crystal, space group, functional, result, observed
PtAgSbS3, P212121, r2SCAN+rVV10, calculated density 6.81 g/cm³; energy above the lowest-energy combination of other phases 12 meV atom⁻¹; cohesive energy 3.89 eV/atom, -
ZnLaGe2, P21/m, r2SCAN meta-GGA, calculated density 6.72 g/cm³; energy above the lowest-energy combination of other phases 26 meV atom⁻¹; DOS at EF 0.31 per eV per atom, -
NaPt5Be4, Pmmm, r2SCAN meta-GGA, calculated density 11.15 g/cm³; energy above the lowest-energy combination of other phases 248 meV atom⁻¹; cohesive energy 4.91 eV/atom; DOS at EF 0.30 per eV per atom, -
SrTb2Se4, Pnma, r2SCAN meta-GGA, calculated density 6.10 g/cm³; energy above the lowest-energy combination of other phases -23 meV atom⁻¹, "density = 6.14 g/cm³ (CaFe2O4 type, X-ray density)"
BeCu3Mg2, P63/mmc, r2SCAN meta-GGA, calculated density 5.16 g/cm³; energy above the lowest-energy combination of other phases 8 meV atom⁻¹; cohesive energy 3.27 eV/atom; DOS at EF 0.36 per eV per atom, -
MoLaO3, Pnma, r2SCAN+U, calculated density 6.98 g/cm³; energy above the lowest-energy combination of other phases -72 meV atom⁻¹, -
InCuLi2, F-43m, r2SCAN meta-GGA, calculated density 5.15 g/cm³; energy above the lowest-energy combination of other phases 31 meV atom⁻¹; cohesive energy 2.60 eV/atom; DOS at EF 0.31 per eV per atom, -
high-temperature LaBO3, -, r2SCAN meta-GGA, calculated density 5.11 g/cm³; energy above the lowest-energy combination of other phases 16 meV atom⁻¹; cohesive energy 7.06 eV/atom, "density = 5.12 g/cm³ (high-temperature monoclinic, X-ray density)"